Task: estimate the r²SCAN result for an O atom (bonded to 1 Ga and 2 Zn; to 1 In, 1 Ga and 2 Zn without the defect; 3.22 Å from the defect) at interstitial H (charge -1; as a hydroxyl; nearest metals Ga at 2.3 Å, Zn at 2.5 Å, Zn at 2.6 Å, In at 3.0 Å and Zn at 3.1 Å) in InGaZnO4 quenched into the amorphous state at 3 K ps⁻¹ (remark: not checked against measurements; a learned potential made the glass; it may ionize in a larger cell; metals trap two of the electrons, and in HSE06 such forms are almost never as stable as charge +1; without the cell's charged background, about 0.2 eV higher per unit of positive charge; with the core hole its sign may differ).
Answer: initial-state contribution to the O 1s binding energy shift from the average over O atoms in the defect-free film -0.61 eV and initial-state chemical shift of the O 1s XPS binding energy from the same atom's defect-free value -0.78 eV